Calculated properties

## SrGe₂P₂ (C2/m, #12)
r²SCAN results
near-Fermi-level density of states (DOS, window half-width ≈ 0.4 eV): 0.076 states/eV per atom

## Cu₃Sn intermetallic (Pm3̄m, #221)
LDA results
near-Fermi-level density of states (DOS, window half-width ≈ 0.4 eV): 0.285 states/eV per atom

## Re3C (P-6m2)
r²SCAN results
near-Fermi-level density of states (DOS, window half-width ≈ 0.4 eV): 0.393 states/eV per atom
highest zone-center phonon frequency of the computed cell: 679.4 cm^-1

## ZrPt6Si4 (P-6m2), on the lattice of ZrNi6Si4
PBEsol results
remark: doubtful: the average over energy may be far from the value at the Fermi level itself, and can even change the other way
near-Fermi-level density of states (DOS, window half-width ≈ 0.4 eV): 0.328 states/eV per atom

## TaCu₂ intermetallic (I4/mmm, #139)
optPBE-vdW results
near-Fermi-level density of states (DOS, window half-width ≈ 0.4 eV): 0.743 states/eV per atom

## Ga₂InNSbAs (Cm, #8)
r²SCAN results
near-Fermi-level density of states (DOS, window half-width ≈ 0.4 eV): 0.046 states/eV per atom
highest zone-center phonon frequency of the computed cell: 591.2 cm^-1
excess enthalpy over a mechanical mixture of Imm2 Ga₂InNSb₂ and Imm2 Ga₂InNAs₂: 18.21 meV/atom

## Nb₂NiAl₈ intermetallic (P4/mmm, #123)
LDA results
near-Fermi-level density of states (DOS, window half-width ≈ 0.4 eV): 0.533 states/eV per atom

## Hf₃Nb₃Pd₂ intermetallic (Immm, #71)
r²SCAN results
near-Fermi-level density of states (DOS, window half-width ≈ 0.4 eV): 0.827 states/eV per atom
highest zone-center phonon frequency of the computed cell: 216.3 cm^-1

## calcium niobium oxide (Ca₃NbO₄) (P2/c, #13)
HISS results
near-Fermi-level density of states (DOS, window half-width ≈ 0.4 eV): 0.097 states/eV per atom

## V₃Cr₂W₇ intermetallic (Immm, #71)
BEEF-vdW results
near-Fermi-level density of states (DOS, window half-width ≈ 0.4 eV): 0.544 states/eV per atom
excess enthalpy over a mechanical mixture of Fm3̄m VW₃ and Fm3̄m VCr₃: 33.05 meV/atom

## NbZr₂Zn₃ intermetallic (P4/mmm, #123)
PBEsol results
near-Fermi-level density of states (DOS, window half-width ≈ 0.4 eV): 0.633 states/eV per atom
highest zone-center phonon frequency of the computed cell: 233.5 cm^-1

## barium aluminum gallium oxide (Ba₆AlGaO₁₀) (I4̄2m, #121)
HISS results
near-Fermi-level density of states (DOS, window half-width ≈ 0.4 eV): 0.596 states/eV per atom

## W₂CuRuIr₂Rh₂ (C222, #21)
LDA results
near-Fermi-level density of states (DOS, window half-width ≈ 0.4 eV): 0.671 states/eV per atom

## barium gallium silicide (BaGa₃Si) (I4mm, #107)
LDA results
near-Fermi-level density of states (DOS, window half-width ≈ 0.4 eV): 0.268 states/eV per atom

## Ti₃FeRh₂ intermetallic (P4/mmm, #123)
OFR2 results
near-Fermi-level density of states (DOS, window half-width ≈ 0.4 eV): 0.883 states/eV per atom

## Sr₄PtAu intermetallic (P1̄, #2)
HSE06 results
near-Fermi-level density of states (DOS, window half-width ≈ 0.4 eV): 0.582 states/eV per atom